Ba3CaSe4 in P4/mmm, -3% uniaxial strain along [110] / r²SCAN / strain-induced change in total energy: 9.640 meV atom⁻¹ / applied uniaxial stress (σ > 0 for tension): -3.170 GPa